Calculated properties

- Cu8MgO16Y3 (P1), element: Mg: harmonic phonons (r²SCAN+U, with PBEsol+U's Born charges) one-dimensional root-mean-square displacement of magnesium at 0 K from r2SCAN+U 0.0608 Å, one-dimensional root-mean-square displacement of magnesium at 298 K from r2SCAN+U 0.099 Å